{"formula": "SiO2(101) (α-cristobalite, 4.9 single silanols/nm²)", "case": "reaction O-AlMe2* + H2 → O-AlHMe* + CH4 (co-reactant's ligand exchange; following O-H* + AlMe3 → O-AlMe2* + CH4; the grafted Al is bonded to one O and one OH of the surface), periodic cell with a 1.63 nm² cross section", "xc": "RPBE//r2SCAN+rVV10", "remark": "r2SCAN+rVV10 missed its lab check on barriers", "activation energy E_a measured from the adsorbed state [eV]": 1.58, "relative energy of the TS (separated reactants = 0) [eV]": 1.62, "E_a,rev (from adsorbed products) [eV]": 1.43}
{"formula": "chlorinated α-Al2O3(0001) (5.1 nm⁻² terminal Cl, 5.1 nm⁻² bridging OH)", "case": "reaction O-H* + HfCl4 → O-HfCl3* + HCl (first ligand exchange), periodic cell with a 1.37 nm² cross section", "xc": "rev-vdW-DF2//r2SCAN+rVV10", "remark": "r2SCAN+rVV10 missed its lab check on barriers", "activation energy E_a measured from the adsorbed state [eV]": 1.91, "relative energy of the TS (separated reactants = 0) [eV]": 1.62, "barrier for the reverse step from an intermediate [eV]": 0.30}
{"formula": "hydrogen-terminated germanium (111) with one Ge-H bond per top-layer atom", "case": "etch step (*Ge)GeH2Cl + HCl(g) → *GeH + GeH2Cl2(g) (HCl breaking the last Ge-Ge back bond), periodic slab with a lateral area of 1.25 nm²", "xc": "HSE06-D3(BJ)//r2SCAN+rVV10 with a ωB97M-V cluster correction", "remark": "r2SCAN+rVV10 missed its lab check on barriers", "E_a (from the adsorbed state) [eV]": 1.91, "relative TS energy (separated reactants = 0) [eV]": 1.67, "reverse barrier height measured from the adsorbed product state [eV]": 1.93}
{"formula": "otherwise clean Si(001)-2×1", "case": "reaction GeCl3* → GeCl2* + Cl* (decomposition of an adsorbed fragment; the group's Cl moves to a surface Si atom that is two bonds from its site, and its Ge atom bonds to a surface Si atom that is two bonds from its site) at the two atoms of one dimer (Si-GeCl3 and Si-Cl), 2.36 nm² cell", "xc": "HSE06-D3(BJ)//r2SCAN+rVV10", "remark": "r2SCAN+rVV10 missed its lab check on barriers; may be too high, as neighbouring dimers tilt alike at a saddle; the path was followed in a higher electronic state; the surface rearranged as it relaxed", "activation energy from the start of the reaction path [eV]": 0.35, "ΔE‡_rev [eV]": 1.33}
{"formula": "β-Si3N4(0001) with a mixed termination of 6.0 NH and 6.0 Cl per nm²", "case": "etch step (*N)2(*NH)SiCl + HF(g) + H2O(g) → (*N)2SiClF + *NH2 + H2O(g) (HF breaking the Si-N back bond (to *NH), with H2O as the proton's relay), periodic slab with a lateral area of 1.50 nm²", "xc": "RPBE//r2SCAN+rVV10", "remark": "r2SCAN+rVV10 missed its lab check on barriers; a lower path may exist; the path runs on past a lower adduct", "E_a (from the adsorbed state) [eV]": 3.04, "relative TS energy (separated reactants = 0) [eV]": 2.79, "activation energy E_a of the reverse reaction from an intermediate [eV]": 1.66}
{"formula": "Si0.5Ge0.5(100)-(2×1):H (one H per dimer atom)", "case": "etch step (*Si)2Si(OH)2 + H2O(g) + H2O(g) → (*Si)Si(OH)3 + *SiH + H2O(g) (H2O breaking the Si-Si back bond, with a second H2O as the proton's relay; once the site has reacted with 1 H2O), silicon atom with starting bonds of 1.64 and 1.65 Å to oxygen and 2.36 and 2.36 Å to silicon, losing the 2.36 Å bond, 1.22 nm² simulation cell", "xc": "HSE06-D3(BJ)//r2SCAN+rVV10", "remark": "r2SCAN+rVV10 missed its lab check on barriers; one random arrangement of the alloy", "E_a (from the adsorbed state) [eV]": 1.53, "relative TS energy (separated reactants = 0) [eV]": 0.49, "reverse barrier height measured from the adsorbed product state [eV]": 1.47}
{"formula": "Ga2O3 with an amorphous structure", "case": "reaction Ga-O + NH3 → Ga-NH2 + H-O of one molecule with one Ga-O bond, for one representative 1.88 Å Ga–O bond, attacked Ga coordinated by 4 O, leaving O by 3 Ga, at 123° and 136° to the breaking bond", "xc": "r2SCAN on r2SCAN+rVV10 geometries", "remark": "barely checked against measurements; a learned potential made the glass; other bonds change too; probably about 0.2 eV too low, to judge by coupled cluster on molecules; the search is unsure in glasses with a metal; includes the molecule's move from another atom, where it may react more easily; the attacked bond doesn't fully break", "E_act with respect to the molecule's most favorable state next to the bond [eV]": 1.53}